First-principles data

optB88-vdW//rev-vdW-DF2 predicts that BOC(CH₃)(CHC(CH₃)(O)) on the (100) surface of iridium (remark: the same calculation in rev-vdW-DF2 missed its lab check) has a formation energy (against BH3(g), H2O(g), CH4(g) and H2(g)) of 1.08 eV.